crystal  space group  system  functional  remark  result
InGeTe3  No. 162  2D slab, 1-layer  SG4  doubtful: it includes the strain energy of another functional's geometry  formation enthalpy -0.13 eV per atom
HfAuCuIn  No. 216  (110) surface, 4.6 Å thick film  DFT-r2SCAN  -  electron work function 4.19 eV
Ca3Cu3Zn8  C2/m  neutral Cu vacancy (4-fold site), 28-atom cell, from the pure elements  DFT-r2SCAN  -  E_form 0.58 eV
Pd3Te4  R-3m  (10-11) surface, 3.5 Å film  v2-sregTM  doubtful  electron work function 4.96 eV
MoAs  P3m1  neutral Mo interstitial, 36-atom cell, As-rich  optPBE-vdW  -  E_form 6.03 eV
NiAl2O4  No. 141  Be-on-Al substitution, on 1 of 8 sublattice sites  DFT-PBEsol  -  N(E) within ~0.4 eV of EF 0.366 states/eV per atom; spin polarization P close to the Fermi level -99.60 %; total spin moment ms of the cell 9 Bohr magnetons; maximum spin magnetic moment on a single atom 1.623 Bohr magnetons
TiPt8  No. 139  -  DFT-PBEsol  -  N(E) within ~0.4 eV of EF 0.823 states/eV per atom
CsCuF3  P4/mbm  (100) surface, 6.4 Å film  r2SCAN+rVV10  -  net spin moment 0.20 μB per atom
Cu2FeGeSe4  No. 42  Ga-on-Ge substitution, on 1 of 4 sublattice sites  DFT-PBEsol  -  N(E) within ~0.4 eV of EF 0.426 states/eV per atom; total spin moment ms of the cell 0.043 Bohr magnetons; maximum spin magnetic moment on a single atom 3.046 Bohr magnetons
PbSnS2  No. 14  -  DFT-HSE06  -  theoretical smallest direct gap 1.633 eV
KIrF6  No. 166  (11-20) surface, 15.2 Å thick film  mBEEF  doubtful: it includes the strain energy of another functional's geometry  surface energy γ 0.17 J/m²
RbKCl2  Fm-3m  (110) surface, 10.8 Å film  OFR2  -  valence band maximum below the vacuum level 5.41 eV
ordered TiTe2.5Se0.5  No. 6  -  r2SCAN+D3(BJ)  -  D_calc 6.498 g cm⁻³; mean NN distance 2.731 Å; lattice parameter along the a axis 5.745 Å; cell parameter along the b axis 3.709 Å; cell length c 9.902 Å; conventional unit cell angle β 100.2 deg
ordered FrBr0.4I0.6  No. 12  -  DFT-HSE06  -  theoretical band gap 4.47 eV
BeCd3Te4  No. 215  Ga-on-Cd substitution, on 1 of 12 sublattice sites  DFT-HSE06  doubtful: it includes the strain energy of another functional's geometry  ΔE_sub 1.40 eV
Sr2ScSbO6  No. 87  -  DFT-HSE06  -  theoretical largest gap near EF 5.651 eV; theoretical ε(lowest unoccupied) − ε(highest occupied) 5.651 eV